Computed values

| Formula | Space group | System | Functional | Remark | Result |
|---|---|---|---|---|---|
| InAl₃AsSb₃ | Cm, no. 8 | - | SCAN | - | hole mass (harmonic mean over directions) 0.151 m_e |
| Ge₃Hf₃N₈ | P-6, no. 174 | - | r2SCAN | doubtful | hole mass (harmonic mean over directions) 1.373 m_e |
| magnesium tin zinc oxide MgSn₃Zn₂O₆ | P3m1, no. 156 | - | PBE | - | hole mass (harmonic mean over directions) 1.419 m_e |
| InGaN2 | P-4m2 | - | r2SCAN | - | hole mass (harmonic mean over directions) 0.191 m_e |
| indium scandium zinc oxide InScZnO₄ | R3m, no. 160 | uniaxially strained by -3% along [1-100] | PBEsol | - | hole mass (harmonic mean over directions) 1.805 m_e; energy relative to the unstrained cell 5.267 meV/atom; uniaxial stress, positive in tension -4.059 GPa |
| gallium aluminum antimonide GaAlSb₂ | P-4m2, no. 115 | - | PBE | - | hole mass (harmonic mean over directions) 0.067 m_e |
| Cs₂PdI₂F₄ | C2/m, no. 12 | - | PBEsol | - | hole mass (harmonic mean over directions) 0.256 m_e |
| Na2Mg2CS | P4mm | - | r2SCAN | - | hole mass (harmonic mean over directions) 1.025 m_e |
| BaSrHf2O6 | P4/mmm | - | MS2 | doubtful | hole mass (harmonic mean over directions) 1.266 m_e |
| Hf3TiO8 | P-4m2 | - | PBE | doubtful | hole mass (harmonic mean over directions) 1.259 m_e |
| magnesium zinc telluride MgZnTe₂ | P3m1, no. 156 | +1.2% isotropic strain within the (0001) plane | GLLB-SC | - | hole mass (harmonic mean over directions) 0.381 m_e |
| CuGaCl4 | Cmmm | at 8 GPa | MS2 | doubtful | hole mass (harmonic mean over directions) 2.107 m_e |
| strontium hafnium titanium oxide Sr₂HfTiO₆ | I4/m, no. 87 | - | r2SCAN | doubtful | hole mass (harmonic mean over directions) 1.845 m_e |
| copper indium aluminum telluride Cu₂InAlTe₄ | I-4, no. 82 | uniaxially strained by -1.2% along [110] | PBEsol | - | hole mass (harmonic mean over directions) 0.142 m_e; energy relative to the unstrained cell 0.856 meV/atom; uniaxial stress, positive in tension -0.777 GPa |
| SnSiO4 | Cc | - | r2SCAN | doubtful | hole mass (harmonic mean over directions) 3.785 m_e |
| indium scandium aluminum nitride InScAl₂N₄ | P3m1, no. 156 | -1% isotropic strain within the (10-10) plane | rVV10 | - | hole mass (harmonic mean over directions) 0.824 m_e; energy relative to the unstrained cell 2.293 meV/atom; mean in-plane stress, positive in tension -2.830 GPa |
| indium gallium aluminum phosphide InGa₃AlP₅ | R3m, no. 160 | - | r2SCAN | - | hole mass (harmonic mean over directions) 0.309 m_e |
| sodium strontium tin oxide Na₂SrSnO₄ | P-6m2, no. 187 | uniaxially strained by -0.8% along [0001] | PBE | doubtful | hole mass (harmonic mean over directions) 2.954 m_e |
| HfZrO4 | Pban | - | PBEsol | doubtful | hole mass (harmonic mean over directions) 1.746 m_e |
| tantalum(V) oxide | Cmmm, no. 65 | +1.5% isotropic strain within the (001) plane | SCAN | - | hole mass (harmonic mean over directions) 2.250 m_e |
| wurtzite AlN | P63mc | -0.8% uniaxial strain along [0001] | PBEsol+D3 | - | hole mass (harmonic mean over directions) 0.639 m_e; energy relative to the unstrained cell 0.640 meV/atom; uniaxial stress, positive in tension -2.474 GPa |
| AuSbSSe | R3m | at 4 GPa | PBEsol | doubtful: the gap is so narrow that the bands may be inverted | hole mass (harmonic mean over directions) 0.521 m_e |
| lead tin zirconium oxide Pb₂SnZr₃O₉ | P4/mmm, no. 123 | - | PBE | doubtful | hole mass (harmonic mean over directions) 0.467 m_e |
| cadmium silver chloride CdAg₆Cl₈ | Fm-3m, no. 225 | - | PBEsol | - | hole mass (harmonic mean over directions) 0.660 m_e |